r2SCAN gives ordered In₀.₅Ga₀.₅P (space group #156) (P3m1 order with 50% unlike pairs) (remark: doubtful: it includes the strain energy of another functional's geometry) an energy relative to the P3m1 order with 25% unlike pairs of 0.448 meV/atom. TPSS gives ordered AlTe₀.₅Se₀.₅ (space group #160) a hole mass (harmonic mean over directions) of 0.361 m_e. WC gives wurtzite beryllium sulfide (space group #186) a mean electron effective mass of 0.41 electron masses. r2SCAN gives hafnium germanate (space group #115) a theoretical smallest direct gap of 1.434 eV. HSE06@PBE gives an isolated sheet of Zn₂PBr (+1.5% uniaxial strain along a shortest lattice vector, other dimensions held) a theoretical band gap of 1.20 eV. PBEsol predicts that TlAlPAs (space group #160) has a shear modulus (Hill average) of 31.67 GPa, a Young's modulus (Hill average) of 81.35 GPa, an elastic constant C11 of 112.9 GPa, an elastic constant C12 of 42.46 GPa, an elastic constant C13 of 34.04 GPa and an elastic constant C33 of 118.7 GPa. PBEsol gives AgCu3Ni2Sn2 (space group Pm) (-1% biaxial strain in the (001) plane) a volume of 13.9 Å³ per atom. PBE gives an isolated sheet of ZrTiSb₂Br₂ (remark: doubtful) a density of states within about 0.2 eV of the Fermi level of 0.650 states/eV per atom. r2SCAN gives Hf2ZrTaO8 (space group Pmm2) (remark: doubtful: it includes the strain energy of another functional's geometry) a formation energy of -3.51 eV per atom. PBE predicts that YAl₂N₃ (space group #156) has a lowest optical phonon at the zone centre (negative if imaginary) of 83.92 cm⁻¹. PET-MAD-S 1.6 (machine-learned potential) gives Cs2NaF3 (space group P-3m1) a formation energy of -2.80 eV per atom. PBE predicts that ZrV₃Si₄ (space group #25) has a volume of 14.4 Å³ per atom.